Computed values

| Formula | Symmetry | System | Method | Result |
|---|---|---|---|---|
| tetragonal perovskite SrNbO3 | I4/mcm, No. 140 | - | SevenNet-l3i5 (machine-learned potential) | formation energy -2.8 eV per atom |
| ordered Zr0.5Ti0.5O2 | I-4m2, No. 119 | (001) in-plane biaxial strain of -1% | PBE | volume 13 Å³ per atom |